1. double perovskite Ba2MnMoO6 in Fm-3m, #225: r²SCAN+rVV10 net magnetization 0.50 μ_B/atom
2. GaNi2Cu in Fm-3m, #225, at the lattice parameters of TiNi2Cu: DFT (PBE) electronic density of states near the Fermi level (within about 0.2 eV) 0.604 states/eV per atom, mean carrier speed at the Fermi energy 4.755 10⁵ m/s, largest atomic spin magnetic moment 0.000 Bohr magnetons